First-principles data

At the r2SCAN+rVV10 level, rhombohedral Ca$_3$CdBr$_8$ (R-3m, rhombohedral) shows a hull distance of 8 meV/atom, a cohesive energy of 3.63 eV atom⁻¹ and a density of 3.87 g/cc.